When a (121) slab of inverse spinel MgIn₂O₄ (Imma, #74) is calculated with DFT (r2SCAN), the specific surface energy is 1.46 J/m2. We ran DFT (r2SCAN) on the (01-15) surface of SrZr3C2N2 (R-3m) and found that its specific surface energy is 1.45 J/m2. When a (12̄3) slab of Mg₁₁Cd₆Zn₁₂GeSe₃₀ (P1, #1) is calculated with DFT (r2SCAN), the specific surface energy is 0.42 J/m2. When a (010) slab of K₄SiSe₂S₂ (P2₁2₁2, #18) is calculated with r²SCAN+rVV10 (remark: perhaps lowered by a distortion), the specific surface energy is 0.30 J/m2. We ran r²SCAN+rVV10 on a (101) slab of Sb₂SiSe₄ (P4₂/m, #84) and found that its specific surface energy is 0.31 J/m2. We ran DFT (r2SCAN) on a (011) slab of IrAs₂ (P2/c, #13) and found that its specific surface energy is 1.24 J/m2. When a (101̄1) slab of CaTi₂MoN₄ (P6₃/mmc, #194) is calculated with DFT (r2SCAN) (remark: perhaps lowered by a distortion), the specific surface energy is 1.28 J/m2. We ran DFT (r2SCAN) on a (114) slab of Ta₄MnSi₃ (I4/mcm, #140) and found that its specific surface energy is 2.63 J/m2. We ran r²SCAN+rVV10 on a (221) slab of Pt₂ZnAl (P4/mmm, #123) and found that its specific surface energy is 1.90 J/m2. We ran r²SCAN+D4 on a (0001) slab of Sb₁₄Te₃ (P3̄m1, #164) and found that its specific surface energy is 0.14 J/m2. We ran DFT (r2SCAN) on a (101̄1) slab of HfTaN₂ (P6₃/mmc, #194) and found that its specific surface energy is 1.77 J/m2. When the (10-1) surface of SrCa2N2 (C2/m) is calculated with DFT (r2SCAN), the specific surface energy is 0.69 J/m2. When the (141) surface of Ti3Pt2CuInSn2 (Imm2) is calculated with DFT (r2SCAN) (remark: may be polar), the specific surface energy is 1.86 J/m2. When a (101̄) slab of NaY₂S₃ (C2/m, #12) is calculated with DFT (r2SCAN), the specific surface energy is 0.57 J/m2. We ran DFT (r2SCAN) on a (110) slab of beta-NaFeO2-type ZnGeN₂ (remark: may be polar) and found that its specific surface energy is 1.95 J/m2. We ran r²SCAN+rVV10 on a (001) slab of Mg₂HfTe₄ (P4₁22, #91) and found that its specific surface energy is 0.46 J/m2. We ran DFT (r2SCAN) on a (211) slab of cubic inverse perovskite Ca₃SiO and found that its specific surface energy is 1.06 J/m2. We ran r²SCAN+U+rVV10 on a (111) slab of AgNiF₆ (P1̄, #2) (remark: perhaps lowered by a distortion) and found that its specific surface energy is 1.01 J/m2. We ran DFT (r2SCAN) on a (0001) slab of Zn₅I₂O₁₂ (P312, #149) (remark: may be polar) and found that its specific surface energy is 1.17 J/m2. When a (112̄0) slab of Ag₂Ta₄O₁₁ (R3̄c, #167) is calculated with r²SCAN+rVV10, the specific surface energy is 1.32 J/m2. We ran DFT (r2SCAN) on a (0001) slab of HgAl₂S₃ (P3̄m1, #164) (alternative termination) and found that its specific surface energy is 0.17 J/m2. We ran DFT (r2SCAN) on a (112̄1) slab of WC-type RuB and found that its specific surface energy is 2.84 J/m2. We ran r²SCAN+rVV10 on a (11̄0) slab of YB₃O₆ (P1̄, #2) and found that its specific surface energy is 0.86 J/m2. When the (100) surface of AgSbS2 (Pnma) is calculated with r²SCAN+rVV10, the specific surface energy is 0.15 J/m2. When a (011̄2) slab of W(N₃)₆ (P3̄, #147) is calculated with r²SCAN+rVV10 (remark: perhaps lowered by a distortion), the specific surface energy is 0.13 J/m2. We ran DFT (r2SCAN) on a (0001) slab of Ni₂Pt₂H (R3̄m, #166) and found that its specific surface energy is 1.21 J/m2. We ran DFT (r2SCAN) on a (201) slab of In₃AsSe₃ (Cm, #8) and found that its specific surface energy is 0.43 J/m2. When a (202̄1) slab of Hf₂V₃Si (P6₃/mmc, #194) is calculated with DFT (r2SCAN), the specific surface energy is 2.16 J/m2. We ran DFT (r2SCAN) on the (001) surface of ZrIr2Zn (Cmcm) and found that its specific surface energy is 1.77 J/m2. We ran DFT (r2SCAN) on a (010) slab of AlSi₂C₂N (Cmc2₁, #36) and found that its specific surface energy is 2.53 J/m2. We ran DFT (r2SCAN) on the (111) surface of Cu2HgSiO4 (Pmn21) (remark: perhaps lowered by a distortion) and found that its specific surface energy is 0.45 J/m2. We ran r²SCAN+rVV10 on a (221) slab of Os₂TaAl (Fm3̄m, #225) and found that its specific surface energy is 3.88 J/m2.